Computed values

- tetragonal Al3PtAc in I4mm: r²SCAN formation energy -0.87 eV per atom
- monoclinic CdCu2GeTe2Se2 in C2: r2SCAN+rVV10 bulk modulus 60 GPa
- monoclinic NbCoO4 in C2/m: HSE06 highest vibration at Γ, without the longitudinal shift, in HSE06 958 cm⁻¹, scattering efficiency of the strongest Raman line above 50 cm⁻¹ in HSE06 429.1 10⁻⁹ per cm and steradian, scattering efficiency of all the Raman lines above 50 cm⁻¹, longitudinal ones aside, in HSE06 1960.4 10⁻⁹ per cm and steradian, share of the strongest Raman line in the spectrum's area, in HSE06 22 %, frequency of the strongest Raman line in HSE06 958 cm⁻¹
- ScZrBi in I4/mmm: r²SCAN density 7.87 g/cm³, energy above competing phases 14 meV/atom, cohesive energy 4.57 eV/atom, states at Fermi level 1.07 per eV per atom
- cubic Ni3Hf3Sb4 in I-43d: HSE06 lattice thermal conductivity in its best direction at 300 K by the Boltzmann equation in HSE06 3.13 W/(m K)
- monoclinic NbEuBa2O6 in C2/m: r²SCAN largest atomic moment 5.92 μB, magnetisation 0.45 T, lead of parallel spins over the best other order 2 meV per magnetic atom
- (010)-oriented monoclinic Ga2Se3 surface: r2SCAN+rVV10 ionization energy 5.64 eV
- CaAl2Si2-type BaMg2As2 in P-3m1: r²SCAN volume 27.0 Å³ per atom
- tetragonal Y5CSe4 in I4/m: rev-vdW-DF2 formation energy -1.64 eV per atom
- (0001)-oriented trigonal HfRbSe2 surface in P-3m1: r2SCAN+rVV10 work function 2.39 eV
- rhombohedral RuTa8 in R-3, spin-orbit: if heavy: Eliashberg theory (on r2SCAN's linear response, with PBEsol's spin-orbit correction) coherence length without defects 125.8 nm, spread of the superconducting gap over the Fermi surface in r2SCAN, with any correction for spin-orbit coupling 28 %, product of λ and the phonons' mean square energy in r2SCAN, with any correction for spin-orbit coupling 156 meV²
- tetragonal WGe2 in I4/mmm: r²SCAN rise of the highest Raman-active line for 1% of linear compression 12.1 cm⁻¹